Simulation summary

[DFT (PBEsol)] amorphous HfO2 with 6.7 OH per nm², band of the O-H stretch of hydrogen-bonded OH bonded to two Hf (one mode per cell) at the reacting site before the step O-H* + O-HfCl3* → (O)2HfCl2* + HCl (earlier: HfCl4 binds at O-H and loses Cl as HCl), 1.2 nm² cell (remark: one small patch, and a learned potential made the glass): average interatomic distance in the bonds that stretch = 1.057 Å
[HSE06 hybrid DFT] ordered Hf0.5Zr0.5O2 [Pc], pair made of Al at the Zr position and W at the Hf position, polar orthorhombic phase, Hf and Zr in alternate (001) planes, charge 0, spin 1/2, about C1 symmetry, nucleus: Zr with 7 O at 2.03 to 2.31 Å, 3.45 Å from the atom with the most spin: net unpaired spin inside the atomic Voronoi polyhedron = 0.001 electrons, spin-up minus spin-down s occupation in the atom's PAW sphere = 0.001 electrons
[HSE06 hybrid DFT] monoclinic O2Zr, La at the Zr position, total spin moment of 2 μB in the +1 charge state and 1 μB in the 0 charge state (remark: the same atoms are lower as another defect; from an extrapolated curve; such values missed their lab check): structural relaxation energy of the q = +1 state from the atomic positions of the q = 0 state = 1.15 eV, electron–phonon coupling strength (Huang–Rhys factor) in charge state +1, from the geometry of charge state 0 = 28
[r2SCAN meta-GGA] amorphous In-Ga-Zn-O (In:Ga:Zn = 10:1:1), O atom (bonded to 2 In, 1 Ga and 1 Zn; 2.75 Å from the defect) at an O vacancy holding one H (charge -1; as H on metal; the missing O was bonded to 2 In and 1 Ga; nearest metals In at 1.6 Å, In at 2.1 Å, Ga at 2.4 Å, Zn at 3.6 Å and In at 3.9 Å) (remark: not checked against measurements; a learned potential made the glass; it may ionize in a larger cell; metals trap two of the electrons, and in HSE06 such forms are almost never as stable as charge +1; without the cell's charged background, about 0.2 eV higher per unit of positive charge; with the core hole its sign may differ): O 1s BE shift (initial state only) vs. mean O BE of the defect-free film = 0.61 eV, initial-state chemical shift of the O 1s XPS binding energy from the same atom's defect-free value = -0.38 eV
[r2SCAN meta-GGA] Te-site-doped ZnTe (F-43m) with 5.6×10²⁰ N atoms per cm³ (3.12% of that sublattice), periodically arranged neutral impurities, cell dimensions from r2SCAN+rVV10 for the undoped crystal, no spin-orbit interaction (remark: not checked against measurements): L-valley energy relative to the conduction band minimum in the undoped host = 0.355 eV, doping-induced shift of the L valley relative to the conduction band edge = 0.472 eV
[r2SCAN+rVV10] hydroxylated wurtzite ZnO(0001) (5.6 bridging OH/nm²), band of the O-H stretch of hydrogen-bonded OH bonded to Hf and Zn (one mode per cell) at the reacting site after the step O-H* + HfCl4 → O-HfCl3* + HCl, 1.1 nm² surface cell (remark: not checked against measurements; the slab has an unscreened polarization field; the product may have lower forms): IR intensity per cell with the field normal to the surface = 20 km/mol
[ωB97X-D3(BJ)] homogeneous gas reaction in which ReCl5 and SiH(CH3)3 swap ligands to yield ReHCl4 and SiCl(CH3)3: entropy of activation along the spin-triplet route from free reactants at 298 K (1 bar standard state) = -167.7 J/(mol K), ΔZPE‡ relative to separated reactants (triplet path) = 4.0 kJ/mol
[HSE06 (partly with r2SCAN force constants) + T-matrix] ZnInGaO4 [R3m], W on Zn's site, ordered model, charge +4 (remark: not checked against measurements; the defect's scattering is probably a little low; a charged defect's resonance can depend on the cell's size; the real, disordered material conducts heat much less well): lowest resonance frequency in phonon scattering from the phase shifts, including broad resonances = 2.4 THz